compound	space group	system	method	remark	result	measured
PtSn$_2$HfSe$_8$	-	substitutional gallium impurity at the tin site (Ga$_{Sn}$) (site 2 of 2) in a sheet, 1 in every 6 substituted	r2SCAN	-	substitution energy E$_{sub}$ 0.52 eV	-
CeAg2In	Fm-3m	-	PBEsol	-	lattice parameter a 7.003 Å	a = 7.108 Å (L21 type (Heusler))
AgCuLi$_{10}$O$_8$	No. 12	-	WC	-	m$_e$* 1.16 mₑ	-
Ni$_4$Co$_2$FeMn	No. 99	substitutional gold impurity at the nickel site (Au$_{Ni}$) (next to 4 Co, 4 Fe and 4 Ni), 1 in every 16 substituted	PBEsol	-	D(E) averaged from about 0.4 eV below to about 0.4 eV above E$_F$ 1.106 states/eV per atom; spin polarization near E$_F$ -5.15 %; net magnetic moment of the simulation cell (spin only) 42.36 μ_B; largest local magnetic moment (spin contribution) 2.892 μ_B	-
Pt$_2$MnSc	No. 123	-	vdW-DF	-	D(E) averaged from about 0.4 eV below to about 0.4 eV above E$_F$ 0.497 states/eV per atom; spin polarization near E$_F$ -79.33 %; largest local magnetic moment (spin contribution) 3.762 μ_B	-
ZrTi3Ge2	I4mm	(100) surface, 7.4 Å film	HSE06	-	calculated band gap 0.00 eV	-
Y8P3S4	C2/m	neutral Y vacancy (next to 2 P and 3 S), 30-atom cell, from the pure elements	LDA	doubtful: it includes the strain energy of another functional's geometry	ΔE$_f$ 3.32 eV	-
YCaNaF$_6$	No. 143	neutral fluorine vacancy defect (Vac$_{F}$) (next to 1 Ca, 8 F, 1 Na and 2 Y), cell size N$_{atoms}$ = 27	HSE06	-	calculated maximum gap around the Fermi energy 6.509 eV; calculated energy separation between the highest filled and lowest empty states 1.762 eV; net magnetic moment of the simulation cell (spin only) 1 μ_B; largest local magnetic moment (spin contribution) 0.159 μ_B	-